DFT results

crystal  space group  case  method  result
orthorhombic CrTaS₄  Cmmm  on the lattice of CrTaSe4  DFT-PBEsol  mean distance to the nearest neighbour 2.425 Å; mean distance from the S site to its 3 nearest neighbours 2.487 Å
trigonal In₆SbAs₅  P3m1  -3% uniaxial strain along [0001]  GFN1-xTB (tight binding)  volume 28.9 Å³/atom